EuHfS3 (#62), (100) surface, 14.1 Å thick film by r2SCAN -> magnetic moment 1.40 μB/atom
ScAgTe2 (#113), (001) surface, 9.1 Å thick film by r²SCAN+D3(BJ) -> electron affinity 4.09 eV
Ca2Pt3CuAs4 (P-4m2), neutral Cu-on-As antisite (site 1 of 3), 30-atom cell, from the pure elements by PBEsol -> formation energy 0.73 eV
Ba4Ca5 (#139), Y_Ba, 1 of 12 replaced by r2SCAN -> density of states within about 0.4 eV of the Fermi level 1.474 states/eV per atom
Mg3VO4 (#13), neutral vanadium-on-magnesium antisite defect (site 2 of 3), vs. pure elements, 32 atoms/cell by HSE06 (remark: doubtful: it includes the strain energy of another functional's geometry) -> formation energy 0.70 eV
Al5GaTe6 (#8) by HSE06+D3(BJ) -> hole mass (harmonic mean over directions) 0.293 m_e, shear modulus (Hill average) 20.01 GPa, Young's modulus (Hill average) 49.48 GPa, highest zone-centre vibration of the computed cell 457.5 cm⁻¹, energy of mixing from GaTe and AlTe in the R-3m structure -3.396 meV/atom, Poisson's ratio (Hill average) 0.236
PtAg2 (P-3m1), (10-11) surface, 6.9 Å film by PET-MAD-S 1.6 (machine-learned potential) -> surface energy 1.47 J/m2
TaMoS3Se (Cm) by r²SCAN+D3(BJ) -> density of states within about 0.4 eV of the Fermi level 0.475 states/eV per atom
MgPd3Au3 (P63/m), (10-10) surface, 12.8 Å film by PBEsol -> surface energy 1.46 J/m2
NbMo3Fe8 (P3m1) by HSE06 -> density of states within about 0.4 eV of the Fermi level 0.383 states/eV per atom, spin polarisation near the Fermi level 18.71 %, largest spin moment on one atom 2.963 μB
MgAgCl3 (#162), (10-10) surface, 22.7 Å thick film by HSEsol -> calculated band gap 4.44 eV
NiO2 (#186), free-standing 2D crystal, 4 layers thick by HSE06+D3 -> calculated smallest direct gap 2.895 eV
LaPdGaAl (#160) by r2SCAN -> calculated band gap 0.00 eV
Zr3Ti5Cd4Au4 (#6) by r2SCAN -> volume 18.9 Å³/atom
Ga4N2PAs (#8), (010) surface, 7.1 Å thick film by r2SCAN -> ionization potential 5.33 eV
RbK4CuSb2 (#166) by PBEsol -> lowest optical phonon at the zone centre (negative if imaginary) 38.02 cm⁻¹
Mn2Cr3AlS8 (R-3m), neutral S vacancy (next to 1 Al, 2 Cr and 1 Mn), 28-atom cell by PBEsol -> net spin moment of the cell 2 μB, largest spin moment on one atom 4.279 μB
Co8PdS8 (I4/mmm), Ni substituting for Co, 1 in 16 by r2SCAN -> substitution energy -0.06 eV
MgHfN2 (P3m1) by HSE06 (remark: doubtful) -> electron effective mass 0.74 m_e
Ta8Ir (#139), (110) surface, 6.8 Å thick film by PET-OMAD-S (machine-learned potential) -> surface energy 2.90 J/m2
YPd7 (Fm-3m) by HSE12s (remark: doubtful) -> density of states within about 0.4 eV of the Fermi level 0.694 states/eV per atom
Fe2P2O7 (P21/c) by r²SCAN+rVV10 -> largest spin moment on one atom 3.519 μB
ScNb2B6 (#191) by PET-MAD-S 1.6 (machine-learned potential) -> lowest optical phonon at the zone centre (negative if imaginary) 223.4 cm⁻¹
RbUCuS3 (#63), Se_S (5-fold site), 1 of 18 replaced by BEEF-vdW (remark: doubtful: it includes the strain energy of another functional's geometry) -> substitution energy 0.42 eV
Y3Si, (010)-cut slab, thickness ~14 Å, Lu replacing the outermost Y atoms by PBEsol -> mean distance to the nearest neighbour 2.878 Å, height between the outermost atoms 12.15 Å, distance from a replaced site to the nearest atom of the rest of the film 2.800 Å
Ba4Ca5Se3Te6 (#5) by PBEsol (remark: doubtful) -> electron effective mass 0.37 m_e
ZnGa4Al5 (#2), Sn_Ga (site 2 of 2), 1 of 20 replaced by LDA -> density of states within about 0.4 eV of the Fermi level 0.367 states/eV per atom
Al12GeP7As2Sb2 (P1), close pair by SevenNet-0 (machine-learned potential) -> interaction energy of the pair (negative for attraction) -0.083 eV
NiZnAs (P4/nmm), (001) surface, 5.5 Å film by r2SCAN -> surface energy 0.96 J/m2
In6P2As3Sb (#5), Se_P (site 1 of 2), 1 of 6 replaced by PBEsol+D3(BJ) (remark: doubtful: it includes the strain energy of another functional's geometry) -> substitution energy -0.21 eV
FeCo4Ga3 (#166) by PBEsol (remark: doubtful: the average over energy may be far from the value at the Fermi level itself, and can even change the other way) -> spin polarisation near the Fermi level 3.55 %
B6C (#166), Ge_B (next to 1 C), 1 of 48 replaced by SCAN+rVV10 -> density of states within about 0.4 eV of the Fermi level 0.055 states/eV per atom